We ran transition-state theory on r2SCAN+rVV10 (no better than guessing on published processes) on the initial uptake of HfCl4 after the inhibitor benzaldehyde (100 Pa; a full layer wherever it stays) on bare W(110) versus amorphous Si3N4 with 4.3 NH2 and 4.3 NH per nm² (precursor at 10 Pa) (remark: this method missed its lab check on sticking probabilities; first steps on ideal surfaces, not a film's selectivity; one patch of a glass that a learned potential made; the slab has a lower form; this approach missed its lab check on selectivity; uptake on Si3N4 may be too high; uptake on W(110) is rough) and found that its log10[uptake rate on W(110) / uptake rate on Si3N4] at 150 °C is 0.0.